Computed values

thermal ALD of ZrAl3 on Al-terminated D023-ZrAl3(110) from ZrF4, then Al(CH3CH(CH2)CH3)3, doses: 10 Pa for 2 s then 100 Pa for 10 s, with 5 s purges by a mean-field microkinetic model on optB88-vdW//rev-vdW-DF2 (worse than guessing on published processes) (remark: this model missed its lab check; the cycles deposit an excess of the co-reactant's metal, off the film's composition; the amount may depend on the film's assumed reach; the co-reactant alone keeps depositing its own metal) => net growth per cycle (GPC) of Al at 400 °C 7.2e+06 atoms/nm², net growth per cycle (GPC) of Zr at 400 °C 4.8 atoms/nm²
Al<sub>3</sub>Ti-on-Al<sub>3</sub>Ti(110) thermal ALD (Al-terminated starting surface, Ti(CH<sub>3</sub>)Cl<sub>3</sub> pulse, then Al(CH<sub>3</sub>)<sub>3</sub> pulse, then H<sub>2</sub> pulse), doses: 10 Pa for 2 s then 100 Pa for 10 s then 100 Pa for 10 s, with 5 s purges by a mean-field microkinetic model on RPBE//rev-vdW-DF2 (worse than guessing on published processes) (remark: this model missed its lab check; growth from the precursor alone may be false; the model has no sink for the precursor's carbon, so any that stays limits growth; saturation is unsure, as dense layers rebuild the surface; growth, with solid TiC favoured; the amount may depend on the film's assumed reach; the co-reactant alone keeps depositing its own metal) => net growth per cycle (GPC) of Al at 400 °C 19 atoms/nm², net growth per cycle (GPC) of Ti at 400 °C 6.5 atoms/nm²
thermal ALD of CuAl2 on Al/Cu-terminated θ-CuAl2(101) from [Cu(Me-amd)]2, then Al(CH3)3, then H2, doses: 10 Pa for 2 s then 100 Pa for 10 s then 100 Pa for 10 s, with 5 s purges, Me-amd: N,N'-dimethylacetamidinate by a mean-field microkinetic model on optB88-vdW//rev-vdW-DF2 (worse than guessing on published processes) (remark: this model missed its lab check; growth from the precursor alone may be false; the precursor already loosens a ligand as it lands; the model has no sink for the precursor's carbon, so any that stays limits growth; saturation is unsure, as dense layers rebuild the surface; no growth of CuAl2, with solid C favoured; that may be false, as this functional puts deposition too far uphill; not yet steady; a gap in growth may be false, as a full layer can jam in the model) => net growth per cycle (GPC) of Al at 200 °C 0.015 atoms/nm², net growth per cycle (GPC) of Cu at 200 °C 0.046 atoms/nm²
Ni<sub>2</sub>Al<sub>3</sub>-on-Ni<sub>2</sub>Al<sub>3</sub>(10-11) thermal ALD (Al-terminated starting surface, Ni(PF<sub>3</sub>)<sub>4</sub> pulse, then AlI<sub>3</sub> pulse, then H<sub>2</sub> pulse), doses: 10 Pa for 2 s then 100 Pa for 10 s then 100 Pa for 10 s, with 5 s purges by a mean-field microkinetic model on RPBE//rev-vdW-DF2 (worse than guessing on published processes) (remark: this model missed its lab check; no growth of Ni2Al3; that may be false, as this functional puts deposition too far uphill; the amount may depend on the film's assumed reach) => net growth per cycle (GPC) of Al at 200 °C -0.028 atoms/nm², net growth per cycle (GPC) of Ni at 200 °C -0.0084 atoms/nm²
thermal ALD of CuAl on Al/Cu-terminated η2-CuAl(001) (axes b < c < a) from [Cu(iPr-amd)]2, then Al(N(CH3)2)3, then H2, doses: 10 Pa for 2 s then 100 Pa for 10 s then 100 Pa for 10 s, with 5 s purges, iPr-amd: N,N'-diisopropylacetamidinate by a mean-field microkinetic model on rev-vdW-DF2 (worse than guessing on published processes) (remark: this model missed its lab check; growth from the precursor alone may be false; the precursor already loosens a ligand as it lands; the model has no sink for the precursor's carbon, so any that stays limits growth; the cycles deposit an excess of the co-reactant's metal, off the film's composition, with solid C favoured; the amount may depend on the film's assumed reach; the co-reactant alone keeps depositing its own metal) => net growth per cycle (GPC) of Al at 400 °C 5.5e+06 atoms/nm², net growth per cycle (GPC) of Cu at 400 °C 8.9 atoms/nm²
thermal ALD of IrAl on Al/Ir-terminated IrAl(110) from Ir(acac)(CO)2, then AlCl3, then H2, doses: 10 Pa for 2 s then 100 Pa for 10 s then 100 Pa for 10 s, with 5 s purges, acac: acetylacetonate by a mean-field microkinetic model on RPBE//rev-vdW-DF2 (worse than guessing on published processes) (remark: this model missed its lab check; growth from the precursor alone may be false; the model has no sink for the precursor's carbon, so any that stays limits growth; self-limited growth, off the film's composition, with solid Al2O3 favoured) => net growth per cycle (GPC) of Al at 300 °C 0.014 atoms/nm²
thermal ALD of RuAl on Al/Ru-terminated RuAl(110) from RuCp2, then Al(C2H5)3, doses: 10 Pa for 2 s then 100 Pa for 10 s, with 5 s purges by a mean-field microkinetic model on rev-vdW-DF2 (worse than guessing on published processes) (remark: this model missed its lab check; the model has no sink for the precursor's carbon, so any that stays limits growth; no growth of RuAl, with solid C favoured; that may be false, as this functional puts deposition too far uphill) => net growth per cycle (GPC) of Al at 100 °C 0.00 atoms/nm², net growth per cycle (GPC) of Ru at 100 °C 0.00 atoms/nm², net growth per cycle (GPC) of Al at 200 °C 0.00 atoms/nm², net growth per cycle (GPC) of Ru at 200 °C 0.00 atoms/nm², net growth per cycle (GPC) of Al at 300 °C 0.00 atoms/nm², net growth per cycle (GPC) of Ru at 300 °C 0.00 atoms/nm²